Simulation summary

| Compound | Symmetry | Case | Theory | Remark | Rigid work of separation (both faces together, unrelaxed) [J/m²] | Peak traction (in rigid separation, estimated at r2SCAN's peak opening) [GPa] |
|---|---|---|---|---|---|---|
| NiSi (nickel monosilicide) | Pnma | decohesion between adjacent (110) planes, MnP prototype, b < a < c, corrugated fracture plane whose two sides interlock by 0.40 Å, Si outermost on each face | PBEsol on rescaled r²SCAN geometries | not checked against measurements; this cut was chosen for its relaxed work, and a flat one may break fewer bonds | 4.97 | 30.0 |
| Si | P63/mmc | cleavage on the (0001) plane, hexagonal-diamond structure, cut between atomic planes 2.37 Å apart | r²SCAN+rVV10 on r²SCAN geometries | not checked against measurements | 3.53 | 23.4 |